First-principles data

Crystal & Symmetry & System & Theory & Remark & Result \\
\hline
monoclinic BiGaCl$_4$ & C2/c, no. 15 & positive charge carriers (holes) & HSE06 + spin-orbit coupling & - & maximum PF/τ at 300 K 6.8 ×10¹⁰ W/(m K² s); maximum PF/τ at 600 K 8.0 ×10¹⁰ W/(m K² s); maximum PF/τ at 900 K 6.6 ×10¹⁰ W/(m K² s) \\
orthorhombic Ba$_3$SiO & Imma, no. 74 & electron transport & HSE06 + spin-orbit coupling & - & maximum PF/τ at 300 K 4.6 ×10¹⁰ W/(m K² s); maximum PF/τ at 600 K 14 ×10¹⁰ W/(m K² s); maximum PF/τ at 900 K 29 ×10¹⁰ W/(m K² s) \\
Ge & - & positive charge carriers (holes) & HSE06 + spin-orbit coupling & - & maximum PF/τ at 300 K 7.4 ×10¹⁰ W/(m K² s); maximum PF/τ at 600 K 26 ×10¹⁰ W/(m K² s); maximum PF/τ at 900 K 53 ×10¹⁰ W/(m K² s) \\
orthorhombic BaTiO$_3$ & C222$_1$, no. 20 & electron transport & HSE06 + spin-orbit coupling & - & maximum PF/τ at 300 K 3.5 ×10¹⁰ W/(m K² s); maximum PF/τ at 600 K 12 ×10¹⁰ W/(m K² s); maximum PF/τ at 900 K 25 ×10¹⁰ W/(m K² s) \\
monoclinic ZnInGeAs$_3$ & Cm, no. 8 & positive charge carriers (holes) & r2SCAN + spin-orbit coupling & The undoped crystal's own electrons and holes change the coefficient by 10 μV/K or more up to 10¹⁹ per cm³ at 300 K, up to 10¹⁹ at 600 K and up to 10²⁰ at 900 K, and the second set's often at heavier doping and lower temperature too. Those values, of which some even have their sign reversed, hang on the gap, and on giving electrons and holes the same relaxation time. r2SCAN usually makes a gap too narrow. HSE06 gives these bands a gap of 0.25 eV & highest power factor normalised by the relaxation time at 300 K with a Seebeck coefficient of magnitude no less than 100 microvolts per K 4.5 ×10¹⁰ W/(m K² s); highest power factor normalised by the relaxation time at 600 K with a Seebeck coefficient of magnitude no less than 100 microvolts per K 19 ×10¹⁰ W/(m K² s); highest power factor normalised by the relaxation time at 900 K with a Seebeck coefficient of magnitude no less than 100 microvolts per K 40 ×10¹⁰ W/(m K² s) \\
rhombohedral Zn$_2$In$_2$S$_5$ & R3m, no. 160 & electron transport & r2SCAN + spin-orbit coupling & The undoped crystal's own electrons and holes change the coefficient by 10 μV/K or more up to 10¹⁸ per cm³ at 600 K and up to 10¹⁹ at 900 K, and the second set's often at heavier doping and lower temperature too. Those values hang on the gap, and on giving electrons and holes the same relaxation time. r2SCAN usually makes a gap too narrow. HSE06 gives these bands a gap of 0.85 eV & highest power factor normalised by the relaxation time at 900 K with a Seebeck coefficient of magnitude no less than 100 microvolts per K 6.8 ×10¹⁰ W/(m K² s) \\
tetragonal Pr$_2$BiN & P4/nmm, no. 129 & electron transport & r2SCAN + spin-orbit coupling & The undoped crystal's own electrons and holes change the coefficient by 10 μV/K or more up to 10²⁰ per cm³ at 300 K, up to 10²⁰ at 600 K and up to 10²¹ at 900 K, and the second set's often at heavier doping and lower temperature too. Those values, of which some even have their sign reversed, hang on the overlap, and on giving electrons and holes the same relaxation time. r2SCAN can close a real gap. In the DFT code and without spin-orbit coupling, HSE06 gives these bands no gap & maximum PF/τ at 300 K 6.2 ×10¹⁰ W/(m K² s); maximum PF/τ at 600 K 16 ×10¹⁰ W/(m K² s); maximum PF/τ at 900 K 28 ×10¹⁰ W/(m K² s) \\
triclinic Sr$_2$BiV$_3$O$_{11}$ & P$\bar{1}$, no. 2 & positive charge carriers (holes) & r2SCAN + spin-orbit coupling & The holes are so heavy that they may hop rather than move in bands, which the calculation assumes & maximum PF/τ at 300 K 3.9 ×10¹⁰ W/(m K² s); maximum PF/τ at 600 K 4.0 ×10¹⁰ W/(m K² s); maximum PF/τ at 900 K 3.7 ×10¹⁰ W/(m K² s) \\
Sr3P3N7 & P2/c & holes & HSE06 + spin-orbit coupling & - & maximum PF/τ at 300 K 14 ×10¹⁰ W/(m K² s); maximum PF/τ at 600 K 26 ×10¹⁰ W/(m K² s); maximum PF/τ at 900 K 32 ×10¹⁰ W/(m K² s) \\
CdZnGe2As4 & I-4 & holes & HSE06 + spin-orbit coupling & - & highest power factor normalised by the relaxation time at 300 K with a Seebeck coefficient of magnitude no less than 100 microvolts per K 6.0 ×10¹⁰ W/(m K² s); highest power factor normalised by the relaxation time at 600 K with a Seebeck coefficient of magnitude no less than 100 microvolts per K 27 ×10¹⁰ W/(m K² s) \\
orthorhombic IrGeP & Pmn2$_1$, no. 31 & electron transport & HSE06 + spin-orbit coupling & - & maximum PF/τ at 300 K 8.7 ×10¹⁰ W/(m K² s); maximum PF/τ at 600 K 24 ×10¹⁰ W/(m K² s); maximum PF/τ at 900 K 42 ×10¹⁰ W/(m K² s) \\
Sr5P3F & P63/mcm & holes & HSE06 + spin-orbit coupling & - & maximum PF/τ at 300 K 2.3 ×10¹⁰ W/(m K² s); maximum PF/τ at 600 K 6.2 ×10¹⁰ W/(m K² s); maximum PF/τ at 900 K 11 ×10¹⁰ W/(m K² s) \\